Computed values

Calculations on the gas-phase formation of Pt(SiHCl2)Cl(CO)2 and HCl from PtCl2(CO)2 and SiH2Cl2 by silylation with transition-state theory with Eckart tunneling on PBE0-D3(BJ)//ωB97X-D3(BJ) (remark: not checked against measurements; a lower saddle may exist) yield a log10 k at 100 °C (high-pressure limit, k in cm³ molecule⁻¹ s⁻¹) of -30.5, a log10 k at 200 °C (high-pressure limit, k in cm³ molecule⁻¹ s⁻¹) of -27.2, a log10 k at 300 °C (high-pressure limit, k in cm³ molecule⁻¹ s⁻¹) of -25.1 and a log10 k at 400 °C (high-pressure limit, k in cm³ molecule⁻¹ s⁻¹) of -23.6. Calculations on the reaction [C2H6N]* + HfCl4 → Cl* + [C2H6N]HfCl3* at a full inhibitor layer of (dimethylamino)trimethylsilane (bound by SiMe3(NMe2) → SiC3H9* + C2H6N*; 0.8 per nm²) on clean, unfunctionalized surface of amorphous HfO2 (lateral cell area: 1.19 nm²) with r2SCAN+rVV10 (remark: not checked against measurements; in the adsorbed product the ligand only bridges to the surface; one patch of a glass that a learned potential made; other bonds change too) yield an adsorbed-product state energy with respect to the isolated reactants of -3.66 eV. Calculations on the gas-phase reaction GeCl3(dmp) → GeCl3 + dmp (dmp: 3-dimethylaminopropyl) with a collision-limit estimate on r2SCAN-D4//PBE0-D3(BJ) (remark: not checked against measurements) yield a log10 of an upper bound on the high-pressure rate constant in s⁻¹ at 200 °C of -11.9, a log10 of an upper bound on the high-pressure rate constant in s⁻¹ at 300 °C of -6.1 and a log10 of an upper bound on the high-pressure rate constant in s⁻¹ at 400 °C of -2.1. Calculations on the reaction CH2* + O* → CH* + OH* on Mo(110) with RPBE//rev-vdW-DF2 yield an ETS − EIS, with the reactants adsorbed separately as the initial state of 1.16 eV. With HSE06 on r2SCAN geometries, we obtain for a Zn atom (bonded to 4 O; 3.27 Å from the defect) at an O vacancy holding one H (charge -1; as H on metal; the missing O was bonded to 1 In and 2 Ga; nearest metals Ga at 1.9 Å, In at 2.0 Å, Ga at 2.7 Å, Zn at 3.1 Å and Zn at 3.3 Å) in amorphous In-Ga-Zn oxide (In:Ga:Zn = 2:1:1) (remark: such values missed their lab check; a learned potential made the glass; it may ionize in a larger cell; metals trap two of the electrons, and in HSE06 such forms are almost never as stable as charge +1) a nuclear quadrupole coupling constant C_Q of ⁶⁷Zn of -32.2 MHz. With LAK + a wind-force scattering model, we obtain for the jump of one matrix aluminum atom into an adjacent vacant aluminum site in zirconium trialuminide (Pm-3m) (jump vector (0.5, 0.5, 0) in fractional coordinates, jump length 2.89 Å) (remark: the same calculation in r2SCAN missed its lab check; its sign is often wrong in transition metals) an electron-wind coefficient K = Z*_wind ρ for current along the jump (negative for a push along the electron flow) of -47 μΩ cm. Calculations on an O atom (bonded to 1 In, 1 Ga and 1 Zn; 3.35 Å from the defect) at interstitial H (charge +1; as a hydroxyl; nearest metals Ga at 2.4 Å, Ga at 2.4 Å, Ga at 2.7 Å, Ga at 2.8 Å and Ga at 3.2 Å) in a-InGaZnO (In:Ga:Zn = 1:2:1) with LAK on r2SCAN geometries (remark: such values missed their lab check; a learned potential made the glass; includes a lasting rearrangement of the glass) yield a nuclear quadrupole coupling constant C_Q of ¹⁷O of 5.44 MHz. With r2SCAN meta-GGA, we obtain for a Zn atom (neighbours O at 1.87, 1.92 and 2.00 Å; nearest metal In at 2.81 Å; 2.88 Å from the defect) at an O vacancy holding one H (charge 0; as H on metal; the missing O was bonded to 2 In and 1 Zn; nearest metals In at 2.3 Å, Zn at 2.5 Å, Zn at 2.6 Å, In at 2.7 Å and In at 2.8 Å) in amorphous indium zinc oxide with an atomic In:Zn ratio of 1:5 (remark: a learned potential made the glass; the structure isn't a minimum in HSE06; this form is never the stable one in HSE06) a s-orbital spin population in the atom's PAW sphere of 0.031 electrons, a p-orbital spin population in the atom's PAW sphere of 0.052 electrons and a l = 2 spin population in the atom's PAW augmentation sphere of 0.017 electrons. With HSE06 hybrid DFT, we obtain for wurtzite GaN with Lu on 4.17% of the cation sites (stress-free, one quasi-random Ga46Lu2N48 cell) (remark: not checked against measurements) an electromechanical coupling factor kt² of 2.1 %. Calculations on the reaction CNH2* → CNH* + H* on Ru(10-11) with optB88-vdW//rev-vdW-DF2 (remark: the same calculation in rev-vdW-DF2 missed its lab check) yield an intrinsic activation energy of the surface step, from the adsorbed reactant of 1.25 eV. With r2SCAN meta-GGA, we obtain for the selenium–vacancy pair in diamond cubic silicon (Fd-3m) (net spin moment: 1 μB for charge +1, 2 μB for charge 0) (remark: the spin is unsure; such energies were too low in their lab check) a vertical photoluminescence energy for electron capture at charge +1 of 0.25 eV, a vertical defect-to-conduction-band transition energy, initial charge 0 of 0.60 eV, a classical (Franck-Condon) emission energy for radiative hole capture at charge 0 of 0.17 eV and an optical ionization energy (vertical) for hole detrapping from charge +1 of 0.52 eV. Calculations on the reaction In-O + H2O → In-OH + H-O of one molecule with one In-O bond in InGaZnO4 in non-crystalline form (at one 2.09 Å bond picked as typical, with the attacked In bonded to 5 O, and the leaving O to 1 Ga, 1 Zn and 1 In at angles of 102° and 137° to the bond) with PBE0-D3(BJ) on r2SCAN+rVV10 geometries (remark: a learned potential made the glass) yield a calculated zone-center band gap of the bare supercell before adding the molecule of 3.42 eV and a calculated Eg(Γ) of the cell in the reactant complex of 3.44 eV. With ωB97M-V without VV10//ωB97X-D3(BJ), we obtain for gaseous RhF6 (name: rhodium hexafluoride) a net dipole moment of 0.00 D. With HSE06-D3//r2SCAN+rVV10, we obtain for tBuCOOH adsorbed on bare monoclinic WO3(001) (coverage 0.92 per nm², intact) an electronic adsorption energy ΔE_ads, exothermic negative of -1.34 eV. Calculations on the reaction RhCp(CO)2* → RhCp(CO)* + CO* on Rh(211) with rev-vdW-DF2 (remark: this method missed its lab check; a bond is so stretched that an adsorbate may be little more than its pieces; a lower path, on which other bonds change too, may exist; the barrier may be far too high, as the path may not begin at the reactant's lowest pose; it probably has a faster way to split) yield an intrinsic activation energy of the surface step, from the adsorbed reactant of 0.73 eV. Calculations on the gas-phase reaction BH2Br → BBr + H2 with r2SCAN-D4//PBE0-D3(BJ) (remark: the same calculation in ωB97M-V missed its lab check on main-group barriers; the program warned about an electronic state) yield an activation enthalpy of an individual reaction step at 298 K of 361.2 kJ/mol. With HSE06 ΔSCF, we obtain for an N atom (bonded to 3 Si at 1.69 to 1.85 Å; 3.3 Å from the defect's centre; 2.0 Å into the amorphous Si3N4 from the interface) at interstitial H (charge -1; 1.1 Å into the amorphous Si3N4 from the interface) in a stack of Si3N4 on Si(001) (remark: atoms' shifts narrowly missed their lab check; one small model of the interface) a N 1s core-level shift (CLS) referenced to the same atom in the defect-free cell of -0.98 eV. Calculations on an Al atom (in C2H6AlO3; bonded to 2 C, and to 2 O of the surface) of the adsorbed product of the step O-AlMe2* + O3 → O-AlMe(CH2-OOOH)* (earlier: AlMe3 monomer binds at O-H and loses Me as CH4) on α-cristobalite SiO2(101) with 4.9 single silanols per nm² (coverage 0.61 per nm²) with r2SCAN on r2SCAN+rVV10 geometries (remark: the product may have lower forms) yield a Bader charge on Al in the ground state of 2.37 e, a Bader charge of Al with the core hole (hole charge included) of 2.57 e and a ΔN_Bader of the adsorbate (core-hole state minus ground state, overestimates charge transfer) of 0.24. Calculations on V_O near the a-Al2O3/a-SiO2 interface (z = 4.7 Å into a-SiO2 (z = 0 at interface 1), bonding neighbors: 2 Si, EF = 0 at the a-Al2O3 VBM, O2 molecules as chemical potential reference) with HSE06 hybrid DFT (remark: one site in one model; a lower state of another sort isn't counted; not checked against measurements) yield an E_form(q = +1) of 4.72 eV. With scalar-relativistic r2SCAN, we obtain for an isolated neutral Os–Au atom pair (best candidate found for the electronic ground state) an energy of the HOMO with the atoms 0.45 Å apart of -3.46 eV, an energy of the HOMO with the atoms 0.5 Å apart of -3.95 eV, an energy of the HOMO with the atoms 0.6 Å apart of -4.55 eV, an energy of the HOMO with the atoms 0.7 Å apart of -5.12 eV, an energy of the HOMO with the atoms 0.8 Å apart of -5.13 eV and an energy of the HOMO with the atoms 0.9 Å apart of -5.17 eV. Calculations on HCl adsorbed on GaAs(110) carrying a single OH on every top-layer Ga and a single H on every top-layer As (coverage 0.74 per nm², reacted: split into Cl (on Ga) and OH2 (with OH from the surface, unbound), 1 Cl-H bond opened) with RPBE-D3//r2SCAN+rVV10 (remark: not checked against measurements; the surface is metastable, as it has a lower form) yield a reactive adsorption energy relative to the gas-phase molecule (negative = exothermic) of -1.29 eV. Calculations on a freestanding [2-1-10]-oriented nanowire, 0.63 nm in diameter, of osmium (P63/mmc) (competing magnetic solution, moments as large as 0.39 μB adding up to 1.03 μB over the 6-atom periodic cell) with r2SCAN meta-GGA (remark: its moments are unsure) yield an E − E(nonmagnetic) per 6-atom cell of -0.001 eV. Calculations on a single H_Al defect in the first atomic layer of NiAl(110) (Al/Ni termination) (H sits at the side of the vacancy, whose formation is included) with BEEF-vdW on rescaled rev-vdW-DF2 geometries (remark: the same calculation in rev-vdW-DF2 missed its lab check on pure metals) yield a substitution energy (H taken from gaseous ½ H2, Al returned to solid Al) of 1.89 eV and an impurity segregation energy, E(this site) − E(same site type 4.2 Å deep) of -0.87 eV. Calculations on Y(MeCp)3 adsorbed on bare Cu(111) (non-dissociative adsorption, θ = 0.67 nm⁻²) with r2SCAN+rVV10 yield a slab deformation energy of 0.05 eV, a deformation energy of the adsorbate of 0.14 eV, an interaction energy of the strained adsorbate and surface in the distortion/interaction analysis of -1.50 eV and a nonlocal vdW term of the adsorption energy of -0.82 eV. Calculations on gaseous Mo(NtBu)(NMe2)2 (name: (tert-butylimido)bis(dimethylamido)molybdenum) with r2SCAN-D4//ωB97X-D3(BJ) (remark: not checked against measurements) yield an anion vertical electron detachment energy (VEDE) of 0.56 eV. With B2GP-PLYP-D3(BJ)//ωB97X-D3(BJ), we obtain for the gas-phase ion-pair formation e⁻ + GaMe3(NH3) → GaMe3⁻ + NH3⁺ + e⁻ (remark: not checked against measurements) a thermochemical onset at 0 K of 10.92 eV. Calculations on an isolated pair of neutral C and V atoms (lowest electronic state found) with scalar-relativistic r2SCAN yield a ΔE from the lowest to the next-lowest electronic configuration found at R = 0.8 Å of 0.52 eV, a ΔE from the lowest to the next-lowest electronic configuration found at R = 0.9 Å of 0.01 eV, a ΔE from the lowest to the next-lowest electronic configuration found at R = 1 Å of 0.80 eV, a ΔE from the lowest to the next-lowest electronic configuration found at R = 1.1 Å of 0.71 eV, a ΔE from the lowest to the next-lowest electronic configuration found at R = 1.2 Å of 0.62 eV and a ΔE from the lowest to the next-lowest electronic configuration found at R = 1.3 Å of 0.81 eV. Calculations on the gas-phase dissociative ionization e⁻ + Mg(NEtMe)(OH) → Mg(NEtMe) + OH⁺ + 2 e⁻ with B2GP-PLYP-D3(BJ)//ωB97X-D3(BJ) (remark: not checked against measurements) yield a thermochemical onset at 0 K of 17.60 eV. With optB88-vdW//r2SCAN+rVV10, we obtain for the reaction Hf(NMe2)4 → Hf(NMe2)3* + NMe2* (Hf(NMe2)4 = tetrakis(dimethylamido)hafnium) at a full inhibitor layer of 1,3-dimethylimidazol-2-ylidene (bound by IMe → C5H7N2* + ½ H2; 3.4 per nm²) on bare W(110) surface (lateral cell area: 1.48 nm²) (remark: not checked against measurements) a ΔETS (vs. separated reactants) of 1.95 eV, an activation barrier from the adsorbed state of 2.83 eV, a shift of the transition-state energy by the inhibitor, inhibited less uninhibited surface, each at its best site of 4.92 eV and an adsorbed-product state energy with respect to the isolated reactants of 1.54 eV. With r2SCAN ΔSCF, we obtain for a substitutional boron impurity at the silicon site adjacent to a nitrogen-site vacancy in beta-silicon nitride (charge 0, on the N site with 3 Si at 1.73 Å, atom: N with 1 B at 1.47 Å and 2 Si at 1.76 Å, 1.5 Å from the defect) (remark: such values missed their lab check) a N 1s XPS chemical shift vs. the equivalent site in the defect-free crystal of 0.25 eV, a N 1s core-level shift with respect to the site-averaged pristine bulk value of 0.35 eV, an initial-state component of the nitrogen 1s XPS chemical shift, referenced to the same crystallographic site in the defect-free host of 0.31 eV and a final-state contribution to the N 1s core-level shift relative to the same site in the perfect crystal of -0.06 eV. Calculations on Al(C2H5)3_ad → Al(C2H5)2_ad + C2H5_ad on O-precovered RuAl(100) (Al-term., 15.8 O_ad/nm²) (simulation cell of 1.07 nm² in the surface plane) with optB88-vdW//rev-vdW-DF2 (remark: the same calculation in rev-vdW-DF2 missed its lab check on clean surfaces' barriers; the surface itself rearranges; may include a further rebuilding of the surface; it binds differently on the clean surface) yield a transition-state energy relative to that on the clean surface, both referenced to the gas phase of -1.21 eV. Calculations on a Si atom (bonded to 1 F at 1.57 Å and 3 O at 1.60 Å; bonded to the added F; 3.7 Å into the amorphous SiO2 from the interface) at an O dangling bond (backed by one Si) with F in place of the O (charge 0; 3.9 Å into the amorphous SiO2 from the interface) in a stack of Si(001)–SiO2 interface with PBEsol ΔSCF on HSE06 geometries (remark: atoms' shifts narrowly missed their lab check; one small model of the interface; the frozen core made Si's shifts 12% too large in test molecules) yield a Si 2p core-level shift (CLS) referenced to the same atom in the defect-free cell of 0.62 eV, a contribution of initial-state effects to the silicon 2p XPS shift compared with the same atom without the defect of 0.52 eV and a Si 2p chemical shift due to final-state effects, relative to the same atom in the defect-free system of 0.10 eV.